First-principles data

PBE0-1/3 predicts that orthorhombic LiSiNO [Pmmn] has a theoretical band gap of 7.1 eV. PBEsol predicts that orthorhombic Pd2Pt4Ge3 [Amm2] (uniaxially strained by +2% along [010]) has a theoretical band gap of 0.0 eV.